Computed values

Within HSE06, the Sb$_{Sn}$–V$_{Sn}$ complex in tetragonal rutile stannic oxide (charge -2, spin 1/2, about C1 symmetry, nucleus: Sn with 6 O at 2.02 to 2.08 Å, 2.06 Å from the atom with the most spin) (remark: not fully relaxed; the isotropic part lacks core polarization) is found to have a principal ¹¹⁹Sn hyperfine value (smallest in size) of 237 MHz, a principal ¹¹⁹Sn hyperfine value (middle in size) of 245 MHz and a principal ¹¹⁹Sn hyperfine value (largest in size) of 257 MHz.
Within HSE06, the Sn$_{Si}$–Te$_{Si}$ complex in silicon (charge +1, spin 1/2, about C3v symmetry, nucleus: Sn with 3 Si at 2.51 to 2.52 Å and 1 Te at 2.83 Å, part of the defect, 4.35 Å from the atom with the most spin) (remark: probably depends on the cell's size; the isotropic part lacks core polarization) is found to have a principal ¹¹⁹Sn hyperfine value (smallest in size) of 16.0 MHz, a principal ¹¹⁹Sn hyperfine value (middle in size) of 16.0 MHz and a principal ¹¹⁹Sn hyperfine value (largest in size) of -79.3 MHz.